Computed values

| Crystal | System | Theory | Remark | Cl 2p3/2 core-electron binding energy (CEBE) from the adsorbate-free substrate's vacuum level on a scale anchored to one measured line [eV] |
|---|---|---|---|---|
| silanol-terminated SiO₂ (α-cristobalite, (101) face) with 4.9 single ≡Si–OH sites per nm² | Cl atom (in Cl2HMoO2; bonded to Mo; accepting an H bond from O; one of 2 alike) of the adsorbed product of the step O-MoOCl3* + H2O → O-MoOCl2(OH)* + HCl (earlier: MoOCl4 binds at O-H and loses Cl as HCl), at a coverage of 0.61/nm² | HSE06 ΔSCF on r2SCAN+rVV10 geometries | its lab check passed, but had no case like this; the product may have lower forms | 204.49 |